DFT results

Li2CoMn3O8 (space group R3m), +1% biaxial strain in the (0001) plane
functional: HSEsol
net magnetic moment: 0.43 μB/atom

Co₂Pt₂PdNi (space group #12), at 6 GPa
functional: PW91
net magnetic moment: 0.91 μB/atom